Compound  Symmetry  System  Method  Remark  Electron-phonon resistivity at 300 K [μΩ-cm]
BaCuZn  P-6m2  keeping the BaAuCu lattice  GGA-PBEsol  -  21.7
Ba3Si5  P-62m  on the lattice of Sr3Si5  GGA-PBEsol  doubtful  160.3
AlCa2Rh3  R-3m  -  GGA-PBEsol  -  27.5
Au2TiZn  P4/mmm  -  GGA-PBEsol  -  17.5